Calculated properties

[r2SCAN+SOC] GaZn3Zr2 (space group Pmm2): formation energy = -0.46 eV per atom
[PET-OMat-S (machine-learned potential)] GaIn3S2Te4 (space group P1): formation energy = -0.40 eV per atom
[SCAN] InNi6V (space group P4/mmm) (remark: doubtful: it includes the strain energy of another functional's geometry): formation energy = -0.16 eV per atom
[LAK] CrV3B2 (space group Fmm2) (remark: doubtful: it includes the strain energy of another functional's geometry): formation energy = -0.44 eV per atom